First-principles data

Q: What does harmonic transition-state theory on r²SCAN+rVV10//rev-vdW-DF2 give for Si2H6* → SiH3SiH2* + H* on Mo(110) already carrying 6.2 × 10¹⁴ I adatoms/cm² (supercell area of 1.12 nm²) (remark: the same calculation in rev-vdW-DF2 missed its lab check on clean surfaces' barriers; any barrier to entering the layer is left out; the saddle is mainly another motion than the bond's breaking; may be too fast, as any rise to the separated fragments isn't counted; a reactant or product has no intact minimum)?
A: The log10(reaction probability per collision from the gas) at 300 °C, site blocking by the layer ignored is -2.1.

Q: What does harmonic transition-state theory on RPBE//rev-vdW-DF2 give for the reaction N2H4* → 2 NH2* on Ru(0001) precovered with 1.3 cod per nm² (1.59 nm² cell, cod: 1,5-cyclooctadiene) (remark: any barrier to entering the layer is left out)?
A: The log10(reaction probability per collision from the gas) at 300 °C, site blocking by the layer ignored is -2.6.